First-principles data

[r2SCAN with semicore states] amorphous mixed oxide of indium, gallium and zinc in the atomic proportions 1:2:1, O atom (bonded to 2 In, 1 Ga and 1 Zn at 1.94 to 2.38 Å), quenched sample no. 7, free of defects (remark: such values missed their lab check; a learned potential made the glass): quadrupole coupling C_Q of ¹⁷O = -1.81 MHz